Calculated properties

| formula | space group | theory | formation energy [eV/atom] |
|---|---|---|---|
| Zr3Al3C5 | P63/mmc | DFT (LDA) | -0.62 |
| cubic Al<sub>4</sub>GeS<sub>4</sub> | F-43m | DFT (r2SCAN) | -0.89 |
| MgNi47Cu16 | I4/mmm | DFT (r2SCAN) | 0.05 |
| monoclinic ZrGe<sub>7</sub>Si<sub>16</sub>S<sub>48</sub> | C2 | r2SCANh | -0.64 |